Compound & Space group & Case & Method & Remark & Result & measured \\
\hline
full-Heusler MnCo2Si & - & - & HSE12s & - & density of electronic states g(E) within roughly 0.4 eV on either side of the Fermi level 0.538 states/eV per atom; spin polarization near the Fermi level -53.45 %; maximum local spin moment 3.746 Bohr magnetons & ordered moment 3.57 μB (Heusler, for Mn) \\
V5B2Ge & I4/mcm & neutral point defect O_i, 32-atom cell & r²SCAN & - & density of electronic states g(E) within roughly 0.4 eV on either side of the Fermi level 0.421 states/eV per atom & - \\
ordered Mg2In2.5Ga0.5 & P4/mmm & point defect Cd_Ga, 1 in 4 & MGGAC & - & density of electronic states g(E) within roughly 0.4 eV on either side of the Fermi level 0.352 states/eV per atom & - \\
TaRhP & P31m & neutral point defect Rh_P (9-fold site), 27-atom cell & HSE & doubtful: the average over energy may be far from the value at the Fermi level itself, and can even change the other way & density of electronic states g(E) within roughly 0.4 eV on either side of the Fermi level 0.310 states/eV per atom & - \\
BaAu4Bi & F-43m & - & HISS & - & density of electronic states g(E) within roughly 0.4 eV on either side of the Fermi level 0.243 states/eV per atom; shear modulus (VRH average) 24.28 GPa; modulus of elasticity (Hill average) 66.46 GPa; elastic constant C11 112.0 GPa; elastic constant C12 70.79 GPa; elastic constant C44 27.10 GPa & - \\
Si5C & P2/m & - & rVV10 & - & density of electronic states g(E) within roughly 0.4 eV on either side of the Fermi level 0.098 states/eV per atom & - \\
C15 NbCo2 & Fd-3m & Si substituting for Co, 1 in 16 & GGA-PBEsol & - & density of electronic states g(E) within roughly 0.4 eV on either side of the Fermi level 1.416 states/eV per atom & - \\
LaPd4Se2 & P42/mnm & - & HSE & - & density of electronic states g(E) within roughly 0.4 eV on either side of the Fermi level 0.358 states/eV per atom & - \\
Co6Ga2Al4ZnIn & C2/m & - & GGA-PBEsol & - & density of electronic states g(E) within roughly 0.4 eV on either side of the Fermi level 0.547 states/eV per atom; spin polarization near the Fermi level 5.63 %; maximum local spin moment 0.274 Bohr magnetons; excess enthalpy over a mechanical mixture of C2/m Co3GaAl2In and C2/m Co3GaAl2Zn 2.401 meV atom⁻¹ & - \\
In6Al2N4As3P & Cm & - & r²SCAN & - & density of electronic states g(E) within roughly 0.4 eV on either side of the Fermi level 0.048 states/eV per atom; excess enthalpy over a mechanical mixture of Pm In3AlN2As2 and Pm In3AlN2P2 0.023 meV atom⁻¹ & - \\
GeSbTe3 & - & As substituting for Ge in a sheet, 14.3% As & GGA-PBEsol & - & density of electronic states g(E) within roughly 0.4 eV on either side of the Fermi level 0.484 states/eV per atom & - \\
V15Co & Cmmm & neutral point defect Va_V (site 3 of 7), 32-atom cell & SOGGA & - & density of electronic states g(E) within roughly 0.4 eV on either side of the Fermi level 1.405 states/eV per atom & - \\
RhIn6 & P4/mmm & Zn substituting for In (site 1 of 3), 8.33% Zn & GGA-PBEsol & - & density of electronic states g(E) within roughly 0.4 eV on either side of the Fermi level 0.397 states/eV per atom & - \\
AgCu9 & Cmmm & neutral point defect v_Cu (site 3 of 5), 50-atom cell & HISS & - & density of electronic states g(E) within roughly 0.4 eV on either side of the Fermi level 0.187 states/eV per atom & - \\
La4PtSeS2 & P2/m & neutral point defect v_La (next to 1 Pt, 3 S and 2 Se), 32-atom cell & HSE & - & density of electronic states g(E) within roughly 0.4 eV on either side of the Fermi level 0.522 states/eV per atom & - \\
BaAuGe & P213 & point defect Cd_Au, 1 in 8 & GGA-PBEsol & - & density of electronic states g(E) within roughly 0.4 eV on either side of the Fermi level 0.471 states/eV per atom & - \\
Pd13Pt2Au18 & P1 & close pair & GAM & - & density of electronic states g(E) within roughly 0.4 eV on either side of the Fermi level 0.631 states/eV per atom & - \\
PtNiAl2 & I-4m2 & - & HSE & - & density of electronic states g(E) within roughly 0.4 eV on either side of the Fermi level 0.180 states/eV per atom & - \\
FeNi4 & R-3m & - & r2SCAN+rVV10 & - & density of electronic states g(E) within roughly 0.4 eV on either side of the Fermi level 1.001 states/eV per atom; spin polarization near the Fermi level -72.05 %; maximum local spin moment 2.888 Bohr magnetons & - \\
Y2Pt & Pnma & (001) surface, 4.4 Å film & HSE & - & density of electronic states g(E) within roughly 0.4 eV on either side of the Fermi level 0.588 states/eV per atom & - \\
Zr2IrNi3Si4 & P-4m2 & point defect Ta_Zr, 1 in 8 & HSE & - & density of electronic states g(E) within roughly 0.4 eV on either side of the Fermi level 0.251 states/eV per atom & - \\
Ir3Rh5Co8 & P3m1 & - & rev-vdW-DF2 & - & density of electronic states g(E) within roughly 0.4 eV on either side of the Fermi level 1.246 states/eV per atom; spin polarization near the Fermi level -22.67 %; maximum local spin moment 1.763 Bohr magnetons & - \\
Sc2Ga2Al & P4/mbm & neutral point defect v_Al, 30-atom cell & HISS & - & density of electronic states g(E) within roughly 0.4 eV on either side of the Fermi level 0.363 states/eV per atom & - \\
ZrTi6VN4 & Amm2 & - & GGA-PBEsol & - & density of electronic states g(E) within roughly 0.4 eV on either side of the Fermi level 0.542 states/eV per atom & - \\
FeNi2 & P-3m1 & point defect Mn_Ni, 1 in 18 & GGA-PBEsol & - & density of electronic states g(E) within roughly 0.4 eV on either side of the Fermi level 1.155 states/eV per atom; spin polarization near the Fermi level -31.27 %; total magnetization of the cell 36.59 Bohr magnetons; maximum local spin moment 3.022 Bohr magnetons & - \\
Ba2Ag4SnGe3 & Amm2 & - & optB88-vdW & - & density of electronic states g(E) within roughly 0.4 eV on either side of the Fermi level 0.383 states/eV per atom & - \\
V6WSi & Pm-3 & Mo substituting for V, 1 in 24 & r2SCAN+SOC & - & density of electronic states g(E) within roughly 0.4 eV on either side of the Fermi level 0.843 states/eV per atom & - \\
Ba2ZnGa4Si3 & P-4m2 & neutral Si vacancy (5-fold site), 30-atom cell & LDA & - & density of electronic states g(E) within roughly 0.4 eV on either side of the Fermi level 0.371 states/eV per atom & - \\
Ba3MgY3Se8 & R-3m & - & HSE & - & density of electronic states g(E) within roughly 0.4 eV on either side of the Fermi level 0.200 states/eV per atom & - \\
Y8P3Se4S & R-3m & - & optB88-vdW & - & density of electronic states g(E) within roughly 0.4 eV on either side of the Fermi level 0.357 states/eV per atom & - \\
UFe2CSi & Cmcm & point defect Ge_Si, 16.7% Ge & PBEsol+SOC & doubtful & density of electronic states g(E) within roughly 0.4 eV on either side of the Fermi level 1.355 states/eV per atom; total magnetization of the cell 0.614 Bohr magnetons; maximum local spin moment 0.154 Bohr magnetons; magnitude of the largest atomic orbital magnetic moment 0.114 Bohr magnetons & - \\
Sr2NbO4 & I4/mmm & neutral point defect Ar_i, 35-atom cell & OFR2 & - & density of electronic states g(E) within roughly 0.4 eV on either side of the Fermi level 0.356 states/eV per atom & - \\